Computed values

According to r²SCAN, Pb2CdTe3 in I4/mmm (constrained to the Hg2CdTe3 lattice) has a computed bandgap energy of 0.00 eV.

According to HISS, Ti2PtS6 in C2/m (at p = 6 GPa) has a computed bandgap energy of 0.78 eV.

At the HSE level, La2YIn3S6 in C2/m (+0.75% biaxial strain in the (010) plane) shows a computed bandgap energy of 2.03 eV.

According to HSE06+D3(BJ), C8H6I4 in P-1 (at p = 4.5 GPa) has a computed bandgap energy of 2.83 eV.

At the MN12-SX level, Ba2PtCuSb2 in P-6m2 (+3% equibiaxial strain in (0001)) shows a computed bandgap energy of 0.00 eV.

According to HSE, Rh3Au5 in I-4m2 has a computed bandgap energy of 0.00 eV.

According to MS2, CaIrAlO6 in P-31c has a computed bandgap energy of 0.00 eV.

At the PBEsol+D3(BJ) level, Mg3Hg4Se2Te5 in R3m shows a computed bandgap energy of 0.15 eV.

At the HSE level, Sr2NbN3 in C2/c (-1% biaxial strain in the (001) plane) shows a computed bandgap energy of 3.40 eV.

According to PBE0-1/3, C22H14N2O2S in C2/c has a computed bandgap energy of 3.84 eV.

At the N12-SX level, C18H10Cl2N2O4 in P21/c (at p = 1.5 GPa) shows a computed bandgap energy of 0.00 eV.

At the M05-2X level, ScGaV2O8 in P-1 shows a computed bandgap energy of 6.80 eV.

At the PBEsol+DMFT level, ZrFeNi6 in P4/mmm shows a computed bandgap energy of 0.00 eV.

At the HSE level, CsCl-type RhIn in Pm-3m (+3% biaxial strain in the (001) plane) shows a computed bandgap energy of 0.00 eV.

At the GGA-PBEsol level, SnO2 in P63/mmc shows a computed bandgap energy of 1.68 eV. In experiments on SnO2 (rutile, P42/mnm), the band gap is 3.5 eV.

At the GGA-PBEsol level, Ba2CoPO6 in Fm-3m shows a computed bandgap energy of 0.00 eV.